First-principles data

## α-cristobalite SiO2(101) with 4.9 single silanols per nm², reaction O-VCl3* + H2O → O-VCl2(OH)* + HCl (co-reactant's ligand exchange; following O-H* + VCl4 → O-VCl3* + HCl; the grafted V is bonded to one O and one OH of the surface), 1.63 nm² cell
r²SCAN+rVV10 results
lower bound on the imaginary frequency of the transition state: 49 cm-1